{"compound": "Cd4SnSiO8", "space_group": "F-43m", "method": "PBE+D3(BJ)", "remark": "doubtful: it includes the strain energy of another functional's geometry", "alloy formation enthalpy from the Fd-3m parent compounds Cd2SnO4 and Cd2SiO4 [meV atom⁻¹]": 13.89}